First-principles data

ordered RbTe0.75Se0.25 in No. 6 by DFT-PBEsol -> atomic volume 36.6 Å3/atom
YTiNO2 in No. 24 by DFT-r2SCAN -> theoretical Eg^dir 1.962 eV
HfTiMo2O10 in P-1, +2.4% uniaxial strain along [001] by RS-DDH -> theoretical Eg^dir 4.269 eV
Ti2TaMoCu2 in No. 99 by vdW-DF3-opt1 -> theoretical bandgap 0.00 eV
K4NiPdSe4 in No. 12 by DFT-HSE06 -> avg. NN distance at the Se site (2 neighbors) 2.429 angstrom
TaCr5 in Cmmm by WC -> theoretical bandgap 0.00 eV
ordered Sn0.8Ge0.2Te in No. 139 by PET-OMAD-S (machine-learned potential) -> atomic volume 29.9 Å3/atom
Zr6FeGaSn in No. 174, ε_biax = -3% in the (0001) plane by DFT-r2SCAN -> electronic DOS in a window of about ±0.2 eV centered on the Fermi energy 1.228 states/eV per atom, strain energy 18.25 meV per atom, half-trace of the in-plane stress tensor (compression negative) -3.792 GPa
TiNb2AlC2 in No. 194 by DFT-PBEsol -> lowest optical-branch frequency at the BZ center (negative for an imaginary mode) 74.29 cm⁻¹
MoMg6 in No. 225 by EAM (force field) -> bulk modulus B 52 GPa
CoIn2GeO6 in R3 by rMS-RPBEl -> maximum local spin moment 2.667 μB
LaNiO2 in No. 123, uniaxially strained by +2.4% along [001] by PBEsol+SOC -> electronic DOS in a window of about ±0.2 eV centered on the Fermi energy 0.322 states/eV per atom, maximum local spin moment 0.114 μB, highest atom-resolved orbital moment mL in absolute value 0.021 μB